First-principles data

[DFT-PBEsol] Ga3AlAs4 (Pm), +2% biaxial strain in the (001) plane (remark: doubtful): ΔE vs. the undeformed cell = 8.883 meV per atom